DFT results

r2SCAN gives TiTa7 (P4/mmm) (uniaxial strain ∥ [001]: +2%) a density of states within about 0.2 eV of the Fermi level of 1.475 states/eV per atom, an energy relative to the unstrained cell of 2.758 meV/atom and a uniaxial stress, positive in tension of 2.173 GPa.